Computed values

1. monoclinic Ga2O3, gallium monovacancy, charge +2, spin 3/2, on the Ga site with 4 O at a mean 1.84 Å, about C1 symmetry, nucleus: O with 1 O at 1.31 Å, 6.47 Å from the atom with the most spin: r2SCAN on HSE06 geometries (remark: a lower, rearranged state exists; the state is in doubt; the ground state is unsure) ¹⁷O NQCC 15.9 MHz, N↑ − N↓ in the atom's Voronoi cell 0.611 electrons
2. clean (0001) surface of ruthenium, reaction Ru(tmm)(CO)3 → Ru(tmm)(CO)2* + CO* (Ru(tmm)(CO)3 = tricarbonyl(trimethylenemethane)ruthenium) at a full inhibitor layer of methanethiol (bound by MeSH → CH3S* + ½ H2; 6.3 per nm²), less one molecule per cell,, A = 1.57 nm² per cell: rev-vdW-DF2//r2SCAN+rVV10 (remark: not checked against measurements; a spectator ligand has slipped on or left its metal; the inhibitors move aside, over an unknown barrier) ΔE_rxn (separated reactants → adsorbed products) -1.35 eV